Calculated properties

With transition-state theory on r2SCAN+rVV10, we obtain for the reaction O-Co(C5H5)* + N2H4 → O-Co(NHNH2)* + CpH (co-reactant's ligand exchange; following O-H* + CoCp2 → O-Co(C5H5)* + CpH; the grafted Co is bonded to one O and one OH of the surface) on silanol-terminated SiO$_{2}$(101) in the α-cristobalite structure, α$_{OH}$ = 4.9 OH/nm² (single silanols only) (A = 1.63 nm² per surface cell) (remark: this method missed its lab check on barriers; a lower path may exist; a spin crossing wasn't calculated; its electronic state is in doubt; the products lie above the transition state; the reference surface isn't in its lowest form) a log10 of the rate in s⁻¹ per unoccupied site for gas-phase reactant at 1 Torr crossing the barrier at 400 °C of 1.5.

With LAK on r2SCAN geometries, we obtain for a Zn atom (bonded to 4 O; 2.93 Å from the defect) at interstitial H (charge -1; as H on metal; nearest metals Zn at 1.7 Å, Zn at 1.7 Å, Zn at 2.9 Å, Zn at 3.1 Å and Zn at 3.2 Å) in amorphous indium zinc oxide with an atomic In:Zn ratio of 1:5 (remark: such values missed their lab check; a learned potential made the glass; usually not the lowest form at this charge) a ⁶⁷Zn C_Q of -28.5 MHz.

With rev-vdW-DF2, we obtain for the reaction Zn(C2H5)2(g) + 1/2 [CoCl2]2(g) → Co(s) + ZnCl2(g) + C2H4(g) + C2H6(g) (remark: this method missed its lab check, putting depositions too far uphill) a reaction energy (electronic) of -2.19 eV, a Δ$_{r}$G at 200 °C, p$_{i}$ = 1 bar for every gas of -2.96 eV, a Δ$_{r}$G at 300 °C, p$_{i}$ = 1 bar for every gas of -3.12 eV and a Δ$_{r}$G at 400 °C, p$_{i}$ = 1 bar for every gas of -3.26 eV.

Calculations on Zn on Si's site near the interface of amorphous SiO2 on amorphous InGaZnO4 (1.0 Å into the amorphous SiO2 from interface 1, at a site bonded to 4 O) with HSE06 (remark: one site in one model) yield a net spin magnetic moment in charge state -1 of 1 Bohr magnetons, a shortest bond length of the Zn atom, to O, charge state -1 of 1.814 Å, a q$_{IAO}$(Zn), charge state -1 of 1.53 e and a maximum on-site spin moment from Hirshfeld partitioning, on O, charge state -1 of 0.81 Bohr magnetons.

With r2SCAN, we obtain for Zn$_{2}$SnO$_{4}$ (P$_{4122}$), with 6.25% of Zn replaced by Mo (1.5 × 10^21 cm^-3) (uncharged dopants in a regular array, each next to 6 oxygen atoms, r2SCAN lattice as before doping, SOC ignored) (remark: not checked against measurements) an E$_{F}$ − E$_{C}$ (rigid-band approximation, undoped host at the same electron concentration) of 1.380 eV and an electronic density of states at E$_{F}$ from the undoped band structure, rigidly filled with the same number of conduction electrons of 2.2e+21 per eV per cm³.

With RPBE ΔSCF on r2SCAN+rVV10 geometries, we obtain for a Co atom (in C3CoO3; bonded to 3 C, and to 2 Si and Ti of the surface) of reacted Co(CO)3(NO) (split into C3CoO3 (on Si and Ti), N (on Si and Ti) and O (on Si and Ti)) on pristine (001) facet of C54-type TiSi$_{2}$ (surface coverage 0.64 nm⁻²) (remark: its lab check passed, but had no case like this; the thin slab distorts; the surface is metastable, as it has a lower form; its calibration, in a metal, may not carry over; other products may be lower; less sure for a transition metal in a compound) a BE(Co 2p3/2) relative to the Fermi edge with single-line experimental calibration of 779.98 eV.

With r2SCAN, we obtain for a Si dangling bond (backed by two Si and one Ge) with added O near the interface of SiO2 on Si0.5Ge0.5(001) strained to Si (0.8 angstroms inside the Si$_{0.5}$Ge$_{0.5}$ from interface 2) (remark: one site in one model; shallow levels aren't counted; a lower structure may be missing; the passivant also bonds to other atoms) a charge state stable throughout the band gap of Si$_{0.5}$Ge$_{0.5}$ of -1 e.

Calculations on the reaction Cu(dmap)2* → Cu(CH$_{3}$N(CH$_{3}$)CH$_{2}$CH(CH$_{2}$)O)(dmap)* + H* on Al-terminated θ-CuAl$_{2}$(001) precovered with 2.7 C$_{2}$H$_{5}$ per nm², dmap being 1-dimethylamino-2-propoxide (1.83 nm² cell, dmap: 1-dimethylamino-2-propoxide) with rev-vdW-DF2 (remark: this method missed its lab check on clean surfaces' barriers; the surface itself rearranges) yield a saddle-point energy with respect to the gaseous reactant of -3.20 eV and a TS energy shift, covered minus clean surface, gas-referenced of -0.21 eV.